DFT results

When Ga4Sb3N (space group #215) is calculated with r2SCAN, the E_form is 0.0 eV/atom.
When Nb4ZnGaC2 (space group P-6m2) is calculated with r2SCAN, the E_form is -0.5 eV/atom.